Calculations on WNi4 [I4/m] with PBEsol (remark: not checked against measurements) yield a ρλ along the a axis at constant λ of 14.1 ×10⁻¹⁶ Ω m², a ρλ along the c axis at constant λ of 8.98 ×10⁻¹⁶ Ω m² and a directionally averaged resistivity–mean free path product, constant-λ approximation of 11.9 ×10⁻¹⁶ Ω m².